Computed values

transition-state theory on ωB97M-V//r²SCAN+rVV10 gives the reaction N-H* + Ru(EtCp)2 → N-Ru(EtCp)* + EtCpH (Ru(EtCp)2 = bis(ethylcyclopentadienyl)ruthenium) on amorphous Si₃N₄ with 4.3 × 10¹⁴ F/cm² and 4.3 × 10¹⁴ NH/cm² (10 Pa gas pressure, 1.16 nm² cell) (remark: not checked against measurements; its edge-sharing tetrahedra may be unusually reactive; one patch of a glass that a learned potential made; the slab has a lower form) an E_a for desorption of the gaseous product (Arrhenius, 250 °C) of 1.59 eV and a log10(k_des/s⁻¹) of the gaseous product at 250 °C of 4.2.